Q: What does r²SCAN give for an O vacancy with added 2 H near the interface of amorphous SiO2 on amorphous InGaZnO4 (6.4 Å into the amorphous InGaZnO4 from interface 1) (remark: one site in one model; a nearby site is lower; a lower state of another sort isn't counted; a lower structure may be missing; the passivant doesn't stay bonded at the defect; includes a wider rearrangement of the stack; an unsure charge correction; its depth differs with its charge; not checked against measurements)?
A: The binding energy, positive = bound, referenced to 2 separate H interstitial atoms 6.0 Å into the amorphous InGaZnO$_{4}$, at E$_{F}$ = E$_{V}$(a-InGaZnO$_{4}$) is 0.17 eV, the BE (positive if bound) vs. 2 separate interstitial H 6.0 Å into a-InGaZnO$_{4}$, E$_{F}$ at the a-InGaZnO$_{4}$ gap centre is 0.17 eV and the interstitial-H binding energy (positive if bound) relative to 2 separate H_i 6.0 Å into amorphous InGaZnO$_{4}$, Fermi energy at the a-InGaZnO$_{4}$ CBM is 0.17 eV.